Compound, Space group, Theory, Frequency of the lowest Γ-point optical mode (negative values denote imaginary frequencies) [cm⁻¹]
hexagonal Mg3RhCu2In3, "P-62m, #189", DFT-PBEsol, 40.00
RuFeIr3, C2/m, PET-OMat-S (machine-learned potential), 72.98
rhombohedral Ta5W2, "R-3m, #166", DFT-PBEsol, 110.0
CaY4Pt5, P4/mmm, PET-OMAD-S (machine-learned potential), 32.99
hexagonal Hf4AuC2P, "P-6m2, #187", PET-OMAD-S (machine-learned potential), 60.84
monoclinic Nb2WS4Se2, "Cm, #8", rVV10, 119.2
tetragonal PtNi2Cu5, "I4/mmm, #139", DFT-r2SCAN, 106.8
Ti2Ni2Al, P4/mbm, DFT-PBEsol, 131.8
tetragonal BaCoAuP, "P4/nmm, #129", SevenNet-l3i5 (machine-learned potential), 30.94
V3W2Mo3, Immm, PET-OMAD-S (machine-learned potential), 101.8
monoclinic In3GaNAs3, "Cm, #8", DFT-PBEsol, 37.50
tetragonal YPt2Ge2, "P4/nmm, #129", DFT-PBEsol, 48.42